Relaxed structures from a DFT study of SiClI3 adsorbed on Co/Si-terminated CoSi2(110)

They can include metastable forms and reference structures, such as a clean host or a free molecule. Learned potentials proposed many of the starting structures, and made any amorphous part.

A slab (ClCo30I3Si61), relaxed in rev-vdW-DF2 with the first 54 atoms held:
95
Lattice="11.3475 0 0 -3.7825 10.6985 0 0 0 27.5" pbc="T T F"
Co 0 0 6
Si 6.935 0.446 6
Si 9.456 1.337 6
Co 5.043 1.783 6
Si 0.63 2.229 6
Si 3.152 3.12 6
Co -1.261 3.566 6
Si 5.674 4.012 6
Si 8.195 4.904 6
Co 3.783 5.349 6
Si -0.63 5.795 6
Si 1.891 6.687 6
Co -2.522 7.132 6
Si 4.413 7.578 6
Si 6.935 8.47 6
Co 2.522 8.915 6
Si -1.891 9.361 6
Si 0.63 10.253 6
Si 1.261 0.446 7.891
Co 8.195 0.892 7.891
Si 3.783 1.337 7.891
Si 6.304 2.229 7.891
Co 1.891 2.675 7.891
Si 8.826 3.12 7.891
Si 0 4.012 7.891
Co 6.935 4.458 7.891
Si 2.522 4.904 7.891
Si 5.043 5.795 7.891
Co 0.63 6.241 7.891
Si 7.565 6.687 7.891
Si -1.261 7.578 7.891
Co 5.674 8.024 7.891
Si 1.261 8.47 7.891
Si 3.782 9.361 7.891
Co -0.63 9.807 7.891
Si 6.304 10.253 7.891
Co 0 0 9.783
Si 6.935 0.446 9.783
Si 9.456 1.337 9.783
Co 5.043 1.783 9.783
Si 0.63 2.229 9.783
Si 3.152 3.12 9.783
Co -1.261 3.566 9.783
Si 5.674 4.012 9.783
Si 8.195 4.904 9.783
Co 3.783 5.349 9.783
Si -0.63 5.795 9.783
Si 1.891 6.687 9.783
Co -2.522 7.132 9.783
Si 4.413 7.578 9.783
Si 6.935 8.47 9.783
Co 2.522 8.915 9.783
Si -1.891 9.361 9.783
Si 0.63 10.253 9.783
Co 8.201 0.889 11.613
Co 6.935 4.472 11.611
Co 5.686 8.022 11.587
Si 1.219 0.451 11.728
Si 3.791 1.358 11.684
Si 6.316 2.24 11.679
Co 1.885 2.666 11.654
Si 8.83 3.126 11.68
Si -0.013 4.008 11.688
Si 2.529 4.906 11.694
Si 5.038 5.801 11.703
Co 0.619 6.242 11.652
Si 7.591 6.685 11.732
Si -1.29 7.552 11.726
Si 1.281 8.456 11.687
Si 3.799 9.358 11.691
Co -0.642 9.805 11.742
Si 6.32 10.264 11.731
Si 0.803 10.308 13.428
Si 9.37 1.366 13.544
Co 5.077 1.819 13.541
Si 0.62 2.249 13.53
Si 3.18 3.133 13.526
Si -0.63 5.781 13.531
Si 1.907 6.691 13.528
Si 6.819 8.424 13.518
Co 2.573 8.902 13.549
Si -1.997 9.328 13.462
Si 7.013 0.477 13.6
Co 10.082 3.566 13.56
Si 5.744 4.059 13.579
Si 8.14 4.825 13.552
Co 3.79 5.361 13.565
Si 4.508 7.594 13.596
Co 8.797 7.133 13.683
Co 7.535 10.679 13.686
I 8.433 6.83 16.308
I 7.059 10.686 16.305
I -0.301 9.938 16.588
Si -2.542 9.136 17.27
Cl -2.778 9.054 19.317

A slab (ClCo30I3Si61), relaxed in rev-vdW-DF2 with the first 54 atoms held:
95
Lattice="11.3475 0 0 -3.7825 10.6985 0 0 0 27.5" pbc="T T F"
Co 0 0 6
Si 6.935 0.446 6
Si 9.456 1.337 6
Co 5.043 1.783 6
Si 0.63 2.229 6
Si 3.152 3.12 6
Co -1.261 3.566 6
Si 5.674 4.012 6
Si 8.195 4.904 6
Co 3.783 5.349 6
Si -0.63 5.795 6
Si 1.891 6.687 6
Co -2.522 7.132 6
Si 4.413 7.578 6
Si 6.935 8.47 6
Co 2.522 8.915 6
Si -1.891 9.361 6
Si 0.63 10.253 6
Si 1.261 0.446 7.891
Co 8.195 0.892 7.891
Si 3.783 1.337 7.891
Si 6.304 2.229 7.891
Co 1.891 2.675 7.891
Si 8.826 3.12 7.891
Si 0 4.012 7.891
Co 6.935 4.458 7.891
Si 2.522 4.904 7.891
Si 5.043 5.795 7.891
Co 0.63 6.241 7.891
Si 7.565 6.687 7.891
Si -1.261 7.578 7.891
Co 5.674 8.024 7.891
Si 1.261 8.47 7.891
Si 3.782 9.361 7.891
Co -0.63 9.807 7.891
Si 6.304 10.253 7.891
Co 0 0 9.783
Si 6.935 0.446 9.783
Si 9.456 1.337 9.783
Co 5.043 1.783 9.783
Si 0.63 2.229 9.783
Si 3.152 3.12 9.783
Co -1.261 3.566 9.783
Si 5.674 4.012 9.783
Si 8.195 4.904 9.783
Co 3.783 5.349 9.783
Si -0.63 5.795 9.783
Si 1.891 6.687 9.783
Co -2.522 7.132 9.783
Si 4.413 7.578 9.783
Si 6.935 8.47 9.783
Co 2.522 8.915 9.783
Si -1.891 9.361 9.783
Si 0.63 10.253 9.783
Co 8.196 0.906 11.611
Co 6.946 4.455 11.587
Co 5.679 8.021 11.612
Si 1.248 0.442 11.688
Si 3.79 1.34 11.694
Si 6.299 2.235 11.703
Co 1.88 2.676 11.653
Si 8.852 3.12 11.732
Si -0.029 3.987 11.726
Si 2.542 4.89 11.686
Si 5.06 5.792 11.691
Co 0.618 6.239 11.742
Si 7.581 6.698 11.731
Si -1.303 7.583 11.728
Si 1.269 8.49 11.684
Si 3.794 9.372 11.679
Co -0.637 9.799 11.653
Si 6.309 10.259 11.68
Si 2.063 6.742 13.428
Si 0.63 2.215 13.53
Si 3.169 3.125 13.527
Si 8.08 4.859 13.518
Co 3.834 5.337 13.549
Si -0.736 5.762 13.463
Si 6.848 8.498 13.544
Co 2.555 8.952 13.541
Si -1.901 9.381 13.53
Si 0.657 10.265 13.526
Co 11.343 0 13.56
Si 7.005 0.493 13.578
Si 9.401 1.26 13.552
Co 5.051 1.794 13.566
Si 5.768 4.028 13.595
Si 4.491 7.61 13.6
Co 10.057 3.567 13.684
Co 8.797 7.114 13.686
I 9.694 3.264 16.308
I 8.324 7.121 16.306
I 0.963 6.369 16.591
Si -1.279 5.569 17.271
Cl -1.516 5.487 19.318

A slab (ClCo30I3Si61), relaxed in rev-vdW-DF2 with the first 54 atoms held:
95
Lattice="11.3475 0 0 -3.7825 10.6985 0 0 0 27.5" pbc="T T F"
Co 0 0 6
Si 6.935 0.446 6
Si 9.456 1.337 6
Co 5.043 1.783 6
Si 0.63 2.229 6
Si 3.152 3.12 6
Co -1.261 3.566 6
Si 5.674 4.012 6
Si 8.195 4.904 6
Co 3.783 5.349 6
Si -0.63 5.795 6
Si 1.891 6.687 6
Co -2.522 7.132 6
Si 4.413 7.578 6
Si 6.935 8.47 6
Co 2.522 8.915 6
Si -1.891 9.361 6
Si 0.63 10.253 6
Si 1.261 0.446 7.891
Co 8.195 0.892 7.891
Si 3.783 1.337 7.891
Si 6.304 2.229 7.891
Co 1.891 2.675 7.891
Si 8.826 3.12 7.891
Si 0 4.012 7.891
Co 6.935 4.458 7.891
Si 2.522 4.904 7.891
Si 5.043 5.795 7.891
Co 0.63 6.241 7.891
Si 7.565 6.687 7.891
Si -1.261 7.578 7.891
Co 5.674 8.024 7.891
Si 1.261 8.47 7.891
Si 3.782 9.361 7.891
Co -0.63 9.807 7.891
Si 6.304 10.253 7.891
Co 0 0 9.783
Si 6.935 0.446 9.783
Si 9.456 1.337 9.783
Co 5.043 1.783 9.783
Si 0.63 2.229 9.783
Si 3.152 3.12 9.783
Co -1.261 3.566 9.783
Si 5.674 4.012 9.783
Si 8.195 4.904 9.783
Co 3.783 5.349 9.783
Si -0.63 5.795 9.783
Si 1.891 6.687 9.783
Co -2.522 7.132 9.783
Si 4.413 7.578 9.783
Si 6.935 8.47 9.783
Co 2.522 8.915 9.783
Si -1.891 9.361 9.783
Si 0.63 10.253 9.783
Co 1.897 2.672 11.613
Co 0.632 6.255 11.611
Co -0.619 9.805 11.587
Si 1.277 0.443 11.691
Co 8.184 0.89 11.743
Si 3.798 1.349 11.731
Si 6.261 2.234 11.727
Si 8.835 3.142 11.684
Si 0.012 4.023 11.679
Co 6.928 4.449 11.653
Si 2.526 4.91 11.68
Si 5.031 5.791 11.687
Si 7.572 6.689 11.694
Si -1.266 7.584 11.702
Co 5.662 8.026 11.654
Si 1.287 8.469 11.731
Si 3.753 9.336 11.726
Si 6.324 10.24 11.687
Si 9.628 1.394 13.428
Si 6.828 0.413 13.462
Si 3.066 3.149 13.544
Co -1.227 3.604 13.541
Si 5.665 4.032 13.53
Si 8.221 4.915 13.527
Si 4.411 7.565 13.529
Si 6.953 8.476 13.527
Si 0.514 10.208 13.518
Co -3.731 10.688 13.549
Si 0.708 2.262 13.6
Co 3.779 5.349 13.56
Si -0.559 5.843 13.578
Si 1.837 6.609 13.552
Co -2.513 7.142 13.565
Si -1.799 9.377 13.595
Co 5.013 1.764 13.686
Co 2.492 8.917 13.683
I 4.538 1.769 16.306
I 2.121 8.612 16.307
I 8.528 1.011 16.585
Si 6.284 0.218 17.268
Cl 6.048 0.136 19.314

A slab (ClCo30I3Si61), relaxed in rev-vdW-DF2 with the first 54 atoms held:
95
Lattice="11.3475 0 0 -3.7825 10.6985 0 0 0 27.5" pbc="T T F"
Co 0 0 6
Si 6.935 0.446 6
Si 9.456 1.337 6
Co 5.043 1.783 6
Si 0.63 2.229 6
Si 3.152 3.12 6
Co -1.261 3.566 6
Si 5.674 4.012 6
Si 8.195 4.904 6
Co 3.783 5.349 6
Si -0.63 5.795 6
Si 1.891 6.687 6
Co -2.522 7.132 6
Si 4.413 7.578 6
Si 6.935 8.47 6
Co 2.522 8.915 6
Si -1.891 9.361 6
Si 0.63 10.253 6
Si 1.261 0.446 7.891
Co 8.195 0.892 7.891
Si 3.783 1.337 7.891
Si 6.304 2.229 7.891
Co 1.891 2.675 7.891
Si 8.826 3.12 7.891
Si 0 4.012 7.891
Co 6.935 4.458 7.891
Si 2.522 4.904 7.891
Si 5.043 5.795 7.891
Co 0.63 6.241 7.891
Si 7.565 6.687 7.891
Si -1.261 7.578 7.891
Co 5.674 8.024 7.891
Si 1.261 8.47 7.891
Si 3.782 9.361 7.891
Co -0.63 9.807 7.891
Si 6.304 10.253 7.891
Co 0 0 9.783
Si 6.935 0.446 9.783
Si 9.456 1.337 9.783
Co 5.043 1.783 9.783
Si 0.63 2.229 9.783
Si 3.152 3.12 9.783
Co -1.261 3.566 9.783
Si 5.674 4.012 9.783
Si 8.195 4.904 9.783
Co 3.783 5.349 9.783
Si -0.63 5.795 9.783
Si 1.891 6.687 9.783
Co -2.522 7.132 9.783
Si 4.413 7.578 9.783
Si 6.935 8.47 9.783
Co 2.522 8.915 9.783
Si -1.891 9.361 9.783
Si 0.63 10.253 9.783
Co 8.194 0.879 11.615
Co 6.922 4.465 11.612
Co 0.643 6.244 11.629
Co 5.672 8.021 11.595
Si 1.257 0.448 11.686
Si 3.79 1.342 11.678
Si 6.303 2.229 11.679
Co 1.893 2.693 11.676
Si 8.818 3.12 11.69
Si -0.023 4.022 11.696
Si 2.554 4.928 11.737
Si 5.017 5.785 11.738
Si 7.566 6.689 11.702
Si -1.269 7.558 11.696
Si 1.303 8.468 11.737
Si 3.76 9.354 11.736
Co -0.618 9.797 11.681
Si 6.307 10.244 11.698
Co 5.054 1.789 13.549
Si 0.563 2.211 13.504
Si 3.203 3.126 13.503
Si 1.822 6.659 13.54
Si 4.534 7.62 13.519
Si -1.959 9.333 13.498
Si 0.688 10.28 13.498
Si 6.987 0.497 13.552
Si 9.396 1.327 13.571
Co 10.058 3.579 13.557
Si 5.744 4.01 13.556
Si 8.116 4.873 13.573
Si -0.62 5.802 13.553
Co 8.818 7.109 13.565
Si 6.874 8.432 13.599
Co 7.548 10.69 13.554
Co 3.779 5.4 13.693
Co 2.555 8.875 13.69
I 4.22 5.353 16.319
I 2.867 9.186 16.319
Cl 0.688 6.263 17.16
Si 2.608 6.939 17.438
I 3.147 7.131 19.824

A slab (ClCo30I3Si61), relaxed in rev-vdW-DF2 with the first 54 atoms held:
95
Lattice="11.3475 0 0 -3.7825 10.6985 0 0 0 27.5" pbc="T T F"
Co 0 0 6
Si 6.935 0.446 6
Si 9.456 1.337 6
Co 5.043 1.783 6
Si 0.63 2.229 6
Si 3.152 3.12 6
Co -1.261 3.566 6
Si 5.674 4.012 6
Si 8.195 4.904 6
Co 3.783 5.349 6
Si -0.63 5.795 6
Si 1.891 6.687 6
Co -2.522 7.132 6
Si 4.413 7.578 6
Si 6.935 8.47 6
Co 2.522 8.915 6
Si -1.891 9.361 6
Si 0.63 10.253 6
Si 1.261 0.446 7.891
Co 8.195 0.892 7.891
Si 3.783 1.337 7.891
Si 6.304 2.229 7.891
Co 1.891 2.675 7.891
Si 8.826 3.12 7.891
Si 0 4.012 7.891
Co 6.935 4.458 7.891
Si 2.522 4.904 7.891
Si 5.043 5.795 7.891
Co 0.63 6.241 7.891
Si 7.565 6.687 7.891
Si -1.261 7.578 7.891
Co 5.674 8.024 7.891
Si 1.261 8.47 7.891
Si 3.782 9.361 7.891
Co -0.63 9.807 7.891
Si 6.304 10.253 7.891
Co 0 0 9.783
Si 6.935 0.446 9.783
Si 9.456 1.337 9.783
Co 5.043 1.783 9.783
Si 0.63 2.229 9.783
Si 3.152 3.12 9.783
Co -1.261 3.566 9.783
Si 5.674 4.012 9.783
Si 8.195 4.904 9.783
Co 3.783 5.349 9.783
Si -0.63 5.795 9.783
Si 1.891 6.687 9.783
Co -2.522 7.132 9.783
Si 4.413 7.578 9.783
Si 6.935 8.47 9.783
Co 2.522 8.915 9.783
Si -1.891 9.361 9.783
Si 0.63 10.253 9.783
Co 8.207 0.889 11.587
Co 6.94 4.455 11.612
Co 5.675 8.037 11.61
Si 1.232 0.421 11.726
Si 3.802 1.325 11.686
Si 6.321 2.226 11.691
Co 1.878 2.673 11.742
Si 8.841 3.132 11.731
Si -0.044 4.017 11.729
Si 2.53 4.925 11.684
Si 5.055 5.806 11.679
Co 0.624 6.232 11.652
Si 7.57 6.693 11.68
Si -1.273 7.573 11.688
Si 1.268 8.471 11.694
Si 3.778 9.366 11.702
Co -0.642 9.808 11.655
Si 6.33 10.252 11.731
Si 3.324 3.178 13.428
Si 9.339 1.292 13.518
Co 5.094 1.773 13.548
Si 0.524 2.195 13.462
Si 8.108 4.931 13.544
Co 3.815 5.388 13.541
Si -0.639 5.815 13.531
Si 1.914 6.696 13.528
Si -1.895 9.346 13.529
Si 0.654 10.259 13.525
Si 7.025 0.46 13.595
Si 5.751 4.046 13.599
Co 8.822 7.131 13.56
Si 4.486 7.625 13.579
Si 6.879 8.391 13.552
Co 2.531 8.923 13.564
Co 11.317 0.001 13.684
Co 10.056 3.547 13.687
I 9.586 3.554 16.307
I 7.166 10.395 16.308
I 2.225 2.792 16.586
Si -0.018 2 17.271
Cl -0.26 1.921 19.317
